At the non-spin-polarized r2SCAN+rVV10//rev-vdW-DF2 in VASP level, splitting of CHCHCH* into co-products C2H2* and CH* on the (111) face of platinum (remark: the same calculation in rev-vdW-DF2 missed its lab check; these minima needn't be the lowest) shows a ΔE‡_fwd relative to the local minimum adjoining the TS on the reactant side of 1.147 eV and a reverse barrier from the local minimum just after the transition state of 1.394 eV.

According to non-spin-polarized r2SCAN+rVV10//rev-vdW-DF2 in VASP, the bond scission of adsorbed CH3C(O)CHC(CH2)O that gives CH2C(O)CHC(CH2)O* and H* on rhodium (100) (remark: the same calculation in rev-vdW-DF2 missed its lab check; these minima needn't be the lowest) has a ΔE‡_fwd relative to the local minimum adjoining the TS on the reactant side of 0.133 eV and a reverse barrier from the local minimum just after the transition state of 0.653 eV.

According to non-spin-polarized r2SCAN+rVV10//rev-vdW-DF2 in VASP, the reaction SiH* → H* + Si* on NiSi(010) (remark: the same calculation in rev-vdW-DF2 missed its lab check; these minima needn't be the lowest) has a ΔE‡_fwd relative to the local minimum adjoining the TS on the reactant side of 0.011 eV and a reverse barrier from the local minimum just after the transition state of 0.402 eV.